{"formula": "triclinic V2Te2O7F2", "sg": "P-1, no. 2", "xc": "Boltzmann equation in r²SCAN+U+rVV10", "remark": "without scattering by spins", "lattice thermal conductivity in r2SCAN+U with dispersion forces at 300 K in the worst direction [W/(m K)]": 1.11, "ratio of the best direction's lattice thermal conductivity to the worst's at 300 K by the Boltzmann equation in r2SCAN+U": 2.57, "mean lattice thermal conductivity at 300 K by the Boltzmann equation in r2SCAN+U [W/(m K)]": 2.14}